Computed values

clean Mo(110) surface, reaction HfCl4 → HfCl3* + Cl* at a full inhibitor layer of aniline (bound by aniline → C6H6N* + ½ H2; 2.6 per nm²), less one molecule per cell,, 1.54 nm² of surface per supercell by r²SCAN+rVV10 (remark: not checked against measurements) => transition-state level, with the zero of energy at the separated reactants -2.65 eV, ΔE‡ (from the adsorbed state) 0.25 eV, shift of the transition-state energy by the inhibitor, inhibited less uninhibited surface, each at its best site 0.53 eV, reaction energy with the products still adsorbed, referenced to the separated reactants -3.02 eV
RhH(PF3)4 on Al/Rh-terminated RhAl(110) in the presence of preadsorbed CH3CH(CH2)CH3 (1.7 × 10¹⁴ cm⁻²), slab area 1.77 × 10⁻¹⁴ cm² per cell by rev-vdW-DF2 => net QTAIM charge on the adsorbate -0.16 e, adsorption-induced work function change 0.00 eV, upper end of the adsorbate's harmonic vibrational spectrum 1884 cm-1
bulk solid HfBr4, molecular crystal, space group Pa-3, 8 formula units per primitive cell, hypothetical packing copied from the Ti analogue by r²SCAN+rVV10//rev-vdW-DF2 (remark: the same calculation in rev-vdW-DF2 missed its lab check on differences between like compounds; the real compound may be bridged, and far less volatile) => magnitude of the static lattice energy (vibrations neglected) 61.9 kJ mol⁻¹, molar sublimation enthalpy Δ_subH_m(298 K) 56.9 kJ mol⁻¹
gas-phase reaction Al(OMe)3 + NH3 → Al(NH2)(OMe)2 + MeOH by PBE0-D3(BJ) => absolute wavenumber of the transition state's imaginary normal mode 922 cm-1, d_TS(N-H), breaking bond 1.411 Å, d_TS(Al-O), breaking bond 1.881 Å, r‡(O···H), forming 1.143 Å, r‡(Al···N), forming 1.898 Å
gaseous GeHFCl⁺, singlet, cation of: chlorofluorogermyl radical by ωB97X-D3(BJ) => Ge-H internuclear distance 1.513 Å, Ge-F internuclear distance 1.672 Å, Ge-Cl internuclear distance 2.025 Å, Cl–Ge–F angle 115 °, Cl–Ge–H angle 128 °, F–Ge–H angle 117 °
Ge (Fd-3m), interstitial Pt at the extrinsic stacking fault on (111), charge 0, relative to its lowest site in the bulk by r²SCAN (VASP) (remark: not checked against measurements) => E_site at d = 0.0 Å from the fault center (next to 6 Ge) -0.021 eV, E_site at d = 1.7 Å from the fault center (next to 6 Ge) -0.170 eV, E_site at d = 4.9 Å from the fault center (next to 6 Ge) -0.164 eV, E_site at d = 11.5 Å from the fault center (next to 6 Ge) 0.006 eV
trisilylamine adsorbed on bare NiSi(010), in the setting Pnma, whose b is the shortest axis, non-dissociative adsorption, θ = 0.89 nm⁻² by r²SCAN+rVV10 (remark: not checked against measurements; partly dissociated, with a bond stretched by over 18%; the thin slab distorts; the surface is metastable, as it has a lower form; at best metastable, as a reacted form is lower in r2SCAN+rVV10) => adsorption energy (negative if bound) -2.01 eV
surface step NH3* + Cl* → NH2* + HCl* on the Hf/N-terminated (100) face of HfN by harmonic transition-state theory on rev-vdW-DF2 (remark: this method missed its lab check on barriers; the program warned about an electronic state; freeing the products takes more than this barrier; a lower minimum lies just before the saddle; a reactant or product has no intact minimum) => log10 of the forward rate constant in site⁻¹ s⁻¹ at 200 °C and unit coverages -7.2, log10 of the forward rate constant in site⁻¹ s⁻¹ at 300 °C and unit coverages -3.9, log10 of the forward rate constant in site⁻¹ s⁻¹ at 400 °C and unit coverages -1.5